DFT results

formula & symmetry & case & theory & remark & result \\
\hline
TiN (titanium mononitride) & #225 & isolated [110] nanowire with a diameter of 1.84 nm, made, 84 atoms/cell, cell formula Ti42N42 & RPBE on rescaled r²SCAN geometries & - & N(E_F) 0.394 states/(eV atom) \\
cubic La2O3 & Ia-3 & Cl on O's site, with the pure elements as reservoirs & HSE06 hybrid DFT & not checked against measurements & defect formation energy at mid-gap 1.53 eV; favoured charge state with the Fermi energy at the middle of the band gap 1 e; formation energy (charge +1, Fermi level at VBM) -0.94 eV \\
ferroelectric orthorhombic (Pca2_1) Hf0.5Zr0.5O2(111) sandwiched between short-circuited Pt(111) electrodes & - & 6 cation planes thick, ordered alloy, fcc Pt strained to fit the film, abrupt single-domain model, polarization counted from cubic fluorite, with W in place of all the outermost cations and 1 O added for each outermost cation at its top interface, polarized toward the top interface & r²SCAN+rVV10 & not checked against measurements; an electrode reconstructed; the film became distorted at an interface & polarization along the film normal for the mid-film structure at zero electric field, with respect to cubic fluorite 23.5 μC/cm2; electric displacement at the centre of the film 22.0 μC/cm2; out-of-plane strain at the film centre with respect to bulk constrained to the same in-plane lattice 0.3 % \\
initial intermediate in aqueous-phase Si–O bond breaking by OH⁻ in the Si(OH)F2–OSiH3 cluster model of SiO2 & - & 4 further explicit waters, etchant at 1 mol/L, associative path; at this point: adduct & B3LYP-D4/C-PCM & - & Si–O distance to the leaving group 1.657 Å \\
TaN & P-62m & interstitial Ni & PBEsol on r²SCAN geometries & not checked against measurements; may not be converged with the cell's size & solution energy of Ni relative to bulk Ni 5.61 eV \\
hydrogen transfer to the surface (Ti(CH3)Cl3* → Ti(CH2)Cl3* + H*) on Si-terminated C54-TiSi2(111) with an initial I adatom density of 5.9 nm⁻² & - & lateral cell area: 1.36 nm² & optB88-vdW//rev-vdW-DF2 & the same calculation in rev-vdW-DF2 missed its lab check on clean surfaces' barriers; the layer has a lower arrangement that the search missed; the surface itself rearranges; it binds differently on the clean surface & transition-state destabilization relative to the clean surface, both energies referenced to the gas (positive = less stable) 1.37 eV \\
amorphous Ta2O5 with 4.7 OH/nm² & - & reaction O-H* + O-Ta(NtBu)(NEt2)2* → (O)2Ta(NtBu)(NEt2)* + HNEt2 (later ligand exchange; following O-H* + Ta(NtBu)(NEt2)3 → O-Ta(NtBu)(NEt2)2* + HNEt2; the grafted Ta is bonded to one O of the surface), lateral cell area of 1.27 nm² & transition-state theory on rev-vdW-DF2//r²SCAN+rVV10 & r2SCAN+rVV10 missed its lab check on barriers; may be largely strain; one patch of a glass that a learned potential made; other bonds change too; the starting surface has a lower form & log10 of k in 1/s for the activated step at a temperature of 100 °C 7.9; log10 of k in 1/s for the activated step at a temperature of 200 °C 8.9; log10 of k in 1/s for the activated step at a temperature of 300 °C 9.6; log10 of k in 1/s for the activated step at a temperature of 400 °C 10.0 \\
2H-MoSe2:O (P63/mmc, 6.25% Se-site substitution, [O] = 2.0×10²¹ cm⁻³) & - & bulk layered structure, periodically repeated neutral impurities, r2SCAN+rVV10 lattice of the pure host, spin-orbit coupling not included & r²SCAN on r²SCAN+rVV10 geometries & not checked against measurements & zone-folding-corrected conduction-band group velocity relative to the undoped band's, at the Fermi level that one electron per dopant would give 0.84; conduction-band spectral weight after unfolding, at the energy one electron per impurity atom would reach 84 %; O character of the conduction band at the Fermi level corresponding to one electron per dopant 1.2 %; fraction of the conduction band on the replaced host atom prior to doping, at the filling level for one electron per dopant 1.0 % \\
clean Ir(111) & - & recoil ejection of Ir from the surface, velocity given to the outermost Ir at 25° to the outward normal, random open azimuth, bonded to the surface through 9 Ir–Ir bonds, 0.76 nm² cell, T = 0 K & r²SCAN molecular dynamics & not checked against measurements & estimated outward kinetic energy E_k retained by the iridium atom after ejection by a recoil of 12.25 eV 0.10 eV; estimated outward kinetic energy E_k retained by the iridium atom after ejection by a recoil of 12.92 eV 0.67 eV; estimated outward kinetic energy E_k retained by the iridium atom after ejection by a recoil of 14.15 eV 1.78 eV \\
bare zinc-blende ZnS(110) & - & recoil ejection of Zn from the surface, kick along the outward normal to the Zn atom, which has 3 Zn-S bonds to the surface and lies 0.56 Å below the highest atom, 1.22 nm² cell at 0 K, one trajectory after a recoil of 7.413 eV & r²SCAN molecular dynamics & - & sphere-integrated magnetic moment on the Zn after 125.52 fs 0.28 μ_B; sphere-integrated magnetic moment on the Zn after 180.72 fs 0.05 μ_B \\
In-Ga-Zn oxide (amorphous, 3:2:1 metal atomic ratio) & - & O atom (bonded to 3 In and 1 Ga; 3.82 Å from the defect) at an O vacancy holding two H (charge 0; as two H on metals; the missing O was bonded to 1 In and 2 Ga; nearest metals Ga at 2.1 Å, In at 2.1 Å, Ga at 2.4 Å, Ga at 3.2 Å and In at 3.7 Å) & r2SCAN meta-GGA & not checked against measurements; a learned potential made the glass; with the core hole its sign may differ & initial-state O 1s core-level shift (CLS) from the mean O binding energy in the defect-free film 0.15 eV; O 1s BE shift (initial state only, same atom, defective minus pristine) 0.01 eV \\
the transition state of the gas-phase abstraction Al(C2H5)3 + NH2 → Al(C2H4)(C2H5)2 + NH3 & - & doublet path & ωB97X-D3(BJ) & - & imaginary frequency ν‡ (absolute value) 1096 cm⁻¹; aluminum–nitrogen interatomic distance for the additional bond joining the reactants 1.92 Å; bond order (Mayer) of the additional Al···N bonding interaction between the reactants 0.79; sum of Hirshfeld charges on the atoms of the first reactant 0.07 e; fragment spin population of reactant 1 0.88 \\